Calculated properties

| Compound | System | Functional | Remark | Stable charge with the Fermi level at the VBM of amorphous InGaZnO4 [e] | Stable charge with the Fermi level at the CBM of amorphous InGaZnO4 [e] |
|---|---|---|---|---|---|
| Zn_Si substitutional defect near the amorphous SiO₂–amorphous InGaZnO₄ interface, model 2 | distance to interface 2 = 5.7 Å, in a-SiO₂, O coordination number 4 | HSE06 | one site in one model; shallow levels aren't counted | 0.00 | -2 |